Calculated properties

an O vacancy near the interface of amorphous Al2O3 on amorphous In3GaZn2O8, 1.7 Å into the amorphous In3GaZn2O8 from interface 2, total charge 0, reaction: the O vacancy + H2 → 2 H on its cations by HSE06 + transition-state theory with a kT/h prefactor (remark: one path at one site in one model; an end point may not be fully relaxed; not checked against measurements) -> log10 of the zero-point-corrected forward rate per second (at 125 °C) 0.3, log10 of the zero-point-corrected forward rate per second (at 400 °C) 5.7, log10 of the zero-point-corrected reverse rate per second (at 125 °C) -0.2, log10 of the zero-point-corrected reverse rate per second (at 400 °C) 5.4
hydroxylated α-cristobalite SiO2(101) (single silanols, 4.9 OH/nm²), O atom (bonded to C and Al; accepting an H bond from O; one of 2 alike) of intact adsorbed Al(OMe)3, surface coverage 0.61 nm⁻² by r2SCAN ΔSCF on r2SCAN+rVV10 geometries (remark: not checked against measurements) -> core-level O 1s binding-energy shift (relative to O bonded to C and Al in gaseous Al(OMe)3) -0.52 eV, initial-state part of the O 1s shift (relative to O bonded to C and Al in gaseous Al(OMe)3) 0.28 eV, final-state (screening) part of the O 1s shift (relative to O bonded to C and Al in gaseous Al(OMe)3) -0.80 eV
bare monoclinic ZrO2(-111), surface O atom (bonded to H and 2 Zr; 0.1 Å above the adsorbate-free surface's top heavy atom) beside reacted HBr (split into Br (on Zr) and H (on O)), coverage 0.75 per nm² by PBEsol ΔSCF on r2SCAN+rVV10 geometries (remark: its lab check passed, but had no case like this; other products may be lower) -> core-level O 1s binding energy (from the vacuum level of the adsorbate-free surface, calibrated to one measured line) 536.68 eV, core-level O 1s binding-energy shift (relative to the substrate's own line) 1.34 eV
cubic Y2O3, vacancy on the Y sublattice, charge 0, spin 1/2, on the Y site with 6 O at a mean 2.28 Å, about C2 symmetry, nucleus: O with 1 O at 1.32 Å and 2 Y at 2.57 to 2.61 Å, with the most spin, mean of 2 alike by HSE -> isotropic ¹⁷O hyperfine coupling a -46.9 MHz, axial ¹⁷O hyperfine coupling b (A∥ = a + 2b) -84.2 MHz, net spin on the atom (in its Voronoi cell) 0.481 electrons, net s spin on the atom (in its PAW sphere) 0.009 electrons, net p spin on the atom (in its PAW sphere) 0.397 electrons